First-principles data

With RPBE ΔSCF on r2SCAN+rVV10 geometries, we obtain for a surface Mo atom (bonded to 10 Mo, and to O of the adsorbate; 0.1 Å above the adsorbate-free surface's top heavy atom; one of 3 alike) beside reacted CO2 (split into O (on Mo) and CO (on Mo)) on clean Mo(110) (surface concentration Γ = 0.89 nm⁻²) (remark: other products may be lower) a core-level Mo 3d5/2 binding energy (from the Fermi level, calibrated to one measured line) of 227.98 eV and a core-level Mo 3d5/2 binding-energy shift (relative to the substrate's own line) of 0.08 eV.